DFT results

Task: estimate the r2SCAN on r2SCAN+rVV10 geometries result for one H2O molecule in amorphous silicon oxycarbide with 9% C and no H (modelled as Si42C10O64) (at one cell's lowest site, centred 2.67 Å from the nearest atom of the undisturbed glass, closest contact H to O 1.94 Å) (remark: not checked against measurements; the glass is a bond-switching model; for the intact gas, which may also react with the glass).
Answer: insertion energy (from the gas phase, negative when bound) -0.44 eV

Q: What does RPBE on rescaled r2SCAN geometries give for H trapped at a vacancy of N in Nb2N (P-31m) (the lowest of the inequivalent N sites, H next to 6 Nb, including the vacancy's formation, H taken from H2 gas, removed N referred to the pure element) (remark: not checked against measurements)?
A: The solution energy without ZPE correction is 2.48 eV and the solution energy including r2SCAN zero-point energy is 2.50 eV.

Q: What does DD-PBE0 on r2SCAN geometries give for an extra Ga atom in amorphous silicon oxycarbide with 9% C and no H (charge +3, Fermi level at mid-gap, mean over cells' lowest sites) (remark: not checked against measurements; the glass is a bond-switching model)?
A: The insertion energy relative to an isolated Ga atom is 2.54 eV.

Task: estimate the PBEsol on rescaled r2SCAN geometries result for the bound O–vacancy pair, with the vacancy on the Sc site, in Al3Sc (Pm-3m) (O next to 3 Al, including the vacancy's formation, O taken from H2O with release of H2, removed Sc referred to the pure element) (remark: not checked against measurements).
Answer: solution energy without ZPE correction 2.00 eV and solution energy including r2SCAN zero-point energy 1.79 eV

Task: estimate the DFT-r2SCAN result for an added Al atom in a-GeO2 (charge +1, Fermi level at mid-gap, mean over cells' lowest sites) (remark: not checked against measurements; a learned potential made the glass).
Answer: formation energy with μ_Al = E(bulk Al) -4.33 eV and insertion energy relative to an isolated Al atom -7.92 eV

Task: estimate the RPBE on r2SCAN geometries result for Ru on Ta's site in Ta2AlC (P63/mmc) (remark: not checked against measurements).
Answer: dissolution energy of Ru with elemental bulk Ru and Ta as reference states 1.48 eV

Task: estimate the RPBE on r2SCAN geometries result for the Sn_{Cu} defect in Al2Cu (I4/mcm) (remark: not checked against measurements).
Answer: dissolution energy of Sn with elemental bulk Sn and Cu as reference states 1.87 eV

Task: estimate the DD-PBE0 on r2SCAN geometries result for a single Cu atom inserted into an organosilicate glass network (SiCOH) with a 2:3 ratio of methyl groups to Si atoms (charge +1, Fermi level at mid-gap, mean over cells' lowest sites) (remark: not checked against measurements; the glass is a bond-switching model).
Answer: insertion energy relative to an isolated Cu atom -1.79 eV

Task: estimate the DFT-r2SCAN result for an interstitial zinc impurity in amorphous hydrogenated carbon (a-C:H, 36% H) (charge 0, mean over cells' lowest sites) (remark: not checked against measurements; the glass is a bond-switching model; the glass settled further in some cells).
Answer: formation energy with μ_Zn = E(bulk Zn) 1.79 eV and insertion energy relative to an isolated Zn atom 0.31 eV

Q: What does PBE0-D3(BJ) on r2SCAN+rVV10 geometries give for one He atom in vitreous HfO2 (at one cell's lowest site, centred 2.35 Å from the nearest atom of the undisturbed glass, closest contact He to O 2.40 Å) (remark: not checked against measurements; a learned potential made the glass)?
A: The insertion energy (from the gas phase, negative when bound) is 0.20 eV.

Task: estimate the DFT-r2SCAN result for Mn on C's site in TiC (Fm-3m) (rich limits set by the pure elements or spontaneous vacancies, ignoring other compounds) (remark: not checked against measurements).
Answer: defect formation energy of dissolved Mn, Ti-rich chemical potentials, bulk Mn reference 4.68 eV and defect formation energy of dissolved Mn, C-rich chemical potentials, bulk Mn reference 5.48 eV

Task: estimate the RPBE on rescaled r2SCAN geometries result for the bound He–vacancy pair, with the vacancy on the Ti site, in Si2Ti (Fddd) (He next to 10 Si and 4 Ti, including the vacancy's formation, He taken from He gas, removed Ti referred to the pure element) (remark: not checked against measurements).
Answer: solution energy without ZPE correction 5.14 eV and solution energy including r2SCAN zero-point energy 5.24 eV